Computed values

We ran r²SCAN+rVV10 on the reaction Al* + F* + HCl(g) → AlCl* + HF(g) at a top Al atom (originally bonded to 5 F) on surface site with coordination number 5 on α-AlF3(01-12) (lateral cell area of 1.92 nm²) (remark: not checked against measurements; a state may be metastable) and found that its ΔE_uptake of the ligand is 1.00 eV.
We ran r²SCAN+rVV10 on the reaction Hf* + PEt3(g) → Hf(PEt3)* at a top Hf atom (originally bonded to 4 O and 3 Cl) on HfO2(-111) (monoclinic, chlorinated surface, 9.2 Cl/nm²) (lateral cell area of 1.31 nm²) (remark: not checked against measurements; a state may be metastable; includes the strain of a crowded layer; may include a rearrangement of the surface) and found that its ΔE_uptake of the ligand is -1.52 eV.
We ran r²SCAN+rVV10 on the reaction Hf(CH3)3* + F* + CH4(g) → Hf(CH3)4* + HF(g) at a top Hf atom (originally bonded to 6 F) on glassy HfF4 (lateral cell area of 1.39 nm²) (remark: not checked against measurements; one site of one small amorphous model) and found that its ΔE_uptake of the ligand is 3.23 eV.
We ran ωB97M-V//r²SCAN+rVV10 on the reaction Al(hfac)2* + Hhfac(g) → Al(hfac)3* + H* (on O) at a top Al atom (originally bonded to 3 O) on clean (0001)-oriented α-Al2O3 slab (lateral cell area of 1.37 nm²) (remark: not checked against measurements; a state may be metastable; crowded by its periodic images) and found that its ΔE_uptake of the ligand is -2.61 eV.
When the reaction Hf(hfac)3* + F* + Hhfac(g) → Hf(hfac)4* + HF(g) at a top Hf atom (originally bonded to 6 F) on (100) surface of HfF4 (lateral cell area of 1.52 nm²) is calculated with rev-vdW-DF2//r²SCAN+rVV10 (remark: not checked against measurements; a state may be metastable; crowded by its periodic images), the ΔE_uptake of the ligand is 1.03 eV.